- monoclinic HfO$_2$(-111) after chlorination, with terminal and bridging Cl densities of 2.3 and 6.9 per nm², one impact of a neutral 50 eV Ar atom, incident along the normal, aimed at a point 0.1 Å from the middle of the widest gap between the top atoms, on a line that passes 0.14 Å from O 0.6 Å below the top and 1.89 Å from Hf 0.1 Å below the top, slab at 0 K, depths below the host's highest atom, negative above it: r2SCAN molecular dynamics (remark: one trajectory, not a mean) distance from the projectile to its nearest atom (at 26.9 fs) 1.64 Å, distance from the projectile to its nearest atom (at 30.2 fs) 1.44 Å, distance from the projectile to its nearest atom (at 62.5 fs) 2.23 Å, distance from the projectile to its nearest atom (at 102.2 fs) 2.02 Å, distance from the projectile to its nearest atom (at 207.8 fs) 2.46 Å, distance from the projectile to its nearest atom (at 330.8 fs) 2.32 Å
- pristine Si(100) in the p(2×2) asymmetric-dimer structure, one impact of a neutral 25 eV Xe atom, incident along the normal, aimed at a point 0.1 Å from the highest Si atom, on a line that passes 0.10 Å from Si at the top and 1.82 Å from Si 1.4 Å below the top, slab at 0 K, depths below the host's highest atom, negative above it: r2SCAN molecular dynamics (remark: one trajectory, not a mean) distance from the projectile to its nearest atom (at 59.4 fs) 2.35 Å, distance from the projectile to its nearest atom (at 75.9 fs) 2.96 Å, distance from the projectile to its nearest atom (at 153.5 fs) 2.73 Å, distance from the projectile to its nearest atom (at 278.4 fs) 2.73 Å, distance from the projectile to its nearest atom (at 422.4 fs) 3.40 Å, distance from the projectile to its nearest atom (at 509.4 fs) 4.03 Å
- free monolayer of h-BN, one impact of a neutral 35 eV Ar atom, incident along the normal, aimed at a point 0.1 Å from the highest B atom, on a line that passes 0.10 Å from B at the top and 1.38 Å from N at the top, slab at 0 K, depths below the host's highest atom, negative above it: r2SCAN molecular dynamics (remark: one trajectory, not a mean) distance from the projectile to its nearest atom (at 1 fs) 3.47 Å, distance from the projectile to its nearest atom (at 6 fs) 2.82 Å, distance from the projectile to its nearest atom (at 11 fs) 2.18 Å, distance from the projectile to its nearest atom (at 16.3 fs) 1.57 Å, distance from the projectile to its nearest atom (at 21.1 fs) 1.31 Å, distance from the projectile to its nearest atom (at 24.5 fs) 1.52 Å
- clean W(110) surface, one impact of a neutral 25 eV Xe atom, incident along the normal, aimed at a point 0.1 Å from the highest W atom, on a line that passes 0.10 Å from W at the top and 1.48 Å from W 2.1 Å below the top, slab at 0 K, depths below the host's highest atom, negative above it: r2SCAN molecular dynamics (remark: one trajectory, not a mean) distance from the projectile to its nearest atom (at 76.6 fs) 2.78 Å, distance from the projectile to its nearest atom (at 111.5 fs) 3.56 Å, distance from the projectile to its nearest atom (at 147.4 fs) 4.05 Å, distance from the projectile to its nearest atom (at 183.4 fs) 4.62 Å
- clean Cu(111) surface, one impact of a neutral 5 eV F atom, incident along the normal, on a line that passes 0.71 Å from Cu at the top and 1.90 Å from Cu at the top, slab at 0 K, depths below the host's highest atom, negative above it: r2SCAN molecular dynamics (remark: one trajectory, not a mean) distance from the projectile to its nearest atom (at 1.1 fs) 2.85 Å, distance from the projectile to its nearest atom (at 8.3 fs) 2.24 Å, distance from the projectile to its nearest atom (at 15.1 fs) 1.64 Å, distance from the projectile to its nearest atom (at 21 fs) 1.36 Å, distance from the projectile to its nearest atom (at 25.5 fs) 1.57 Å, distance from the projectile to its nearest atom (at 35 fs) 1.77 Å